formula, space group, system, method, remark, result
CuSnSbSe₃, "P2₁/m, monoclinic", -, SevenNet-0 (machine-learned potential), doubtful: it relaxed to a cell whose proportions differ from the given one's by over 8%, volume 26 Å3/atom
cotunnite HfO₂, -, "substitutional P on the O site (PO) (3-fold site), 1 out of 16", rMS-RPBEl, -, theoretical E_gap (HOMO-LUMO) 0.725 eV
Rb3RhCl6, P-3m1, -, SevenNet-0 (machine-learned potential), -, volume 37 Å3/atom
HfZrNbS₆, "P312, trigonal", "two-dimensional (2D) nanosheet, 1-layer-thick film", HSE06+D3(BJ), doubtful: it includes the strain energy of another functional's geometry, formation enthalpy -1.4 eV per atom
Ag₆ZnSn₂, "Immm, orthorhombic", -, GGA-PBEsol, -, formation enthalpy 0.0 eV per atom
NaCl-type AmP(001) surface, -, film 8.4 angstroms in thickness, PBEsol+SOC, -, workfunction 3.6 eV
HfCuSiAs, P4/nmm, "(100) surface, 7.2 Å film", r²SCAN, -, mean NN distance 2.478 Å; film thickness t from the outermost nuclear positions 6.016 Å; smallest interatomic separation 2.383 Å
CrPt6Ga, P4/mmm, "Pb substituting for Ga, 1 in 4", GGA-PBEsol, -, density of states N(E) averaged over approximately EF ± 0.4 eV 0.923 states/eV per atom; spin polarisation near the Fermi level 46.13 %; net μ_spin per cell 9.979 Bohr magnetons; largest single-site spin moment (m_max) 2.613 Bohr magnetons
CaYSe₂F(100) surface, "P4/nmm, tetragonal", film 5.9 angstroms in thickness, r2SCAN+D3(BJ)-ATM, doubtful: the gap is so narrow that the bands may be crossed or inverted, theoretical smallest direct gap 0.025 eV
Ba₂ZnSeO₆, "Fm-3m, cubic", -, GGA-PBEsol, -, formation enthalpy -1.8 eV per atom
ErAgSi, "P-62m, hexagonal", -, GGA-PBEsol, -, a-axis lattice constant 6.911 Å; c-axis length 4.176 Å; crystallographic density Dx 8.744 g/cm³; mean NN distance 2.745 Å; smallest interatomic separation 2.652 Å
CaWO₄(010) surface, "P2/c, monoclinic", film 11.5 angstroms in thickness, GGA-PBEsol, -, ionisation energy 7.4 eV
ZrRh3Ge2, P63/mmc, "(10-10) surface, 11.0 Å film", r²SCAN, -, workfunction 4.6 eV
HfTi₄C₂N₃, "R3m, rhombohedral", "substitutional Sn on the Ti site (SnTi) (site 3 of 4), 1 out of 16", HSE, -, density of states N(E) averaged over approximately EF ± 0.4 eV 0.254 states/eV per atom
Ca3CuIn3Si2, P31m, "neutral O interstitial, 27-atom cell, from the pure elements", r2SCAN+D3(BJ), -, defect formation energy -3.6 eV
ZrZn₃, "Pm-3m, cubic", "neutral missing Zn atom (VZn), 32-atom host supercell, Zr-rich regime", r²SCAN, -, defect formation energy 1.3 eV